At the r2SCAN on HSE06 geometries level, a lanthanum-for-zirconium substitution (La$_{Zr}$) in m-ZrO$_2$ (charge 0, spin 1/2, about C1 symmetry, nucleus: La with 7 O at 2.25 to 2.44 Å, part of the defect, 2.37 Å from the atom with the most spin) (remark: a lower, rearranged state exists; the isotropic part lacks core polarization) shows an isotropic ¹³⁹La hyperfine coupling a of 137 MHz and an axial ¹³⁹La hyperfine coupling b (A∥ = a + 2b) of 42.8 MHz.
At the DFT-r2SCAN level, hydrogen at an interstitial site (H$_{i}$) in beta-Ga$_2$O$_3$ (space group C2/m) (charge +1, atom: Ga with 4 O at 1.80 to 1.94 Å, 2.4 Å from the defect) shows a Bader charge of Ga (ground state) of 1.91 e and a change in the Bader charge of Ga (from the perfect crystal) of 0.00 e.
At the transition-state theory on PBE0-D3(BJ) level, the gas-phase reaction SnEt2 → SnHEt + C2H4 (remark: not checked against measurements; the saddle lies below the separated products) shows a log10 of the high-pressure rate constant in s⁻¹ (200 °C) of 3.7, a log10 of the high-pressure rate constant in s⁻¹ (300 °C) of 5.4 and a log10 of the high-pressure rate constant in s⁻¹ (400 °C) of 6.6.
According to DFT-PBEsol, Sn at the Σ7 [$\bar{1}$11] symmetric tilt boundary with a (321) boundary plane in bcc Mo (one solute atom per 0.93 nm²) (remark: the same calculation in r2SCAN missed its lab check) has a segregation energy from a substitutional site in bulk Mo (negative if bound) (most stable site) of -0.91 eV.
According to DFT-r2SCAN, an isolated [10$\bar{1}$0] nanowire with a diameter of 0.95 nm, made of Os (space group P6$_3$/mmc) (24 atoms per repeat) (remark: this method missed its lab check on elements' work functions; magnetic here, unlike the bulk, perhaps spuriously) has a work function of 4.69 eV.
According to PBEsol (partly with r2SCAN force constants) + T-matrix and Boltzmann transport, lithium at an interstitial site (Li$_{i}$) in alpha-GaN (charge +1, no free-carrier scattering, 1e20 defects/cm³, averaged over directions) (remark: the same calculation in r2SCAN missed its lab check on dopants that give free carriers; the defect's scattering is probably a little low) has a lattice thermal conductivity at 300 K (free paths limited by boundaries to 20 nm) of 16.6 W/(m K), a lattice thermal conductivity at 300 K (free paths limited by boundaries to 100 nm) of 39.0 W/(m K) and a lattice thermal conductivity at 300 K (free paths limited by boundaries to 1000 nm) of 83.6 W/(m K).
At the BEEF-vdW on rescaled rev-vdW-DF2 geometries level, N outdiffusion at θ-CuAl$_2$(001) (Al termination) (the most weakly bound atom of an adsorbed layer of 5.5 N atoms/nm² (4 per cell), with the others left on the surface, from its most stable site 2.15 to 4.3 Å deep to that up to 2.15 Å deep) (remark: not checked against measurements) shows an overall barrier (without zero-point energy) of 1.05 eV.
According to transition-state theory on optB88-vdW//r2SCAN+rVV10, the reaction [C5HF6O2]* + MoCl5 → Cl* + [C5HF6O2]MoCl4* at a full inhibitor layer of hexafluoroacetylacetone (enol) (bound by Hhfac → C5HO2F6* + ½ H2; 2.8 per nm²) on pristine TiN(100) (1.78 nm² cell, gas at 10 Pa) (remark: not checked against measurements; from a constrained structure, not a true saddle; the adsorbed precursor is ionized, so this holds only at about one per cell; with estimated vibrations) has a log10 of the rate constant of the reaction from the adsorbed state in s⁻¹ (400 °C) of -15.8.
According to DFT-r2SCAN, WSi2 (space group I4/mmm) (C11b structure, in uniaxial strain normal to (110), lateral lattice held) has a strain energy (at 1.2% tensile strain) of 2.9 meV/atom, a strain energy (at 3% tensile strain) of 17.5 meV/atom, a strain energy (at 6% tensile strain) of 64.7 meV/atom and a strain energy (at 9% tensile strain) of 134.0 meV/atom.
At the r2SCAN with half a core hole level, an O atom (neighbours Zn at 1.96 Å (which has 4 O), In at 2.07 Å (5 O), In at 2.34 Å (6 O)) in amorphous InGaZnO_x (In/Ga/Zn molar ratio 3/1/2) (defect-free, quenched sample 3, 1 eV broadening, energy scale calibrated to ZnO's measured peak) (remark: such values missed their lab check; a learned potential made the glass) shows an onset of the O K-edge absorption (where the cross-section reaches 0.25 Mb) of 530.55 eV, a centroid of the O K-edge absorption (over 528 to 548 eV) of 538.16 eV, a peak energy of the O K-edge absorption (1st of 3 peaks) of 532.7 eV, a peak energy of the O K-edge absorption (2nd of 3 peaks) of 536.9 eV and a peak energy of the O K-edge absorption (3rd of 3 peaks) of 543.0 eV.
At the RPA+rSE@PBEsol//r2SCAN+rVV10 level, CO on α-cristobalite SiO$_2$(101) with 2.4 trimethylsiloxy and 2.4 OH groups per nm² (coverage 0.61 per nm², intact) (remark: not checked against measurements; one of several forms of this termination) shows an adsorption energy (negative if bound) of -0.25 eV.
At the RPBE on r2SCAN+rVV10 geometries level, Sb adatom on a free-standing h-BN monolayer with a 21.8° 5-7 grain boundary with B-B bonds (remark: not checked against measurements) shows a barrier to pass through the sheet from where it lands (from above) of 5.75 eV and a barrier to pass through the sheet from where it lands (from below) of 5.75 eV.
At the r2SCAN+rVV10 on r2SCAN geometries level, the recoil ejection of O from the surface of bare MgO(100) surface (kick along the outward normal to the O atom, which has 5 O-Mg bonds to the surface and is outermost, 1.41 nm² cell at 0 K) (remark: not checked against measurements) shows a frozen-atom removal energy (to take neutral O far away with every atom frozen) of 9.58 eV.
At the DD-PBE0 on HSE06 geometries level, a nitrogen-for-oxygen substitution complexed with an aluminum-for-gallium substitution (N$_{O}$–Al$_{Ga}$) in ZnGaInO$_4$ (space group P2/m) (Ga and Zn ordered in rows, charge +2, spin 1/2, on the O site with 2 Ga and 2 Zn at a mean 1.99 Å, about Cs symmetry, nucleus: In with 6 O at 2.13 to 2.23 Å, 3.02 Å from the atom with the most spin) shows a quadrupole coupling eQVzz/h of ¹¹⁵In of 154 MHz and a net spin on the atom (in its Voronoi cell) of -0.001 electrons.
At the ωB97M-V//r2SCAN+rVV10 with a CCSD(T) cluster correction level, the reaction Si2H6(g) + H* → SiH3* + SiH4(g) (exchange with a surface group; the molecule's Si atom gives one of its own H atoms to the leaving group, and takes the surface's) at a surface Si atom on hydrogen-covered silicon (001)-2×1 surface with its in-plane lattice parameter changed by +1.5% (2.44 nm² cell) (remark: not checked against measurements) shows an adsorption energy before reaction (negative if bound) of -0.49 eV, a reaction energy (from the separated reactants to the separated products) of -0.34 eV, a reaction energy (from the separated reactants to the adsorbed products, before desorption) of -0.54 eV and a desorption energy of the gaseous product of 0.20 eV.
At the ωB97M-V//ωB97X-D3(BJ) level, gaseous PtO3 (name: platinum trioxide) (remark: the double hybrid and the other functionals disagree; spin-contaminated) shows an adiabatic ionization energy of 10.95 eV.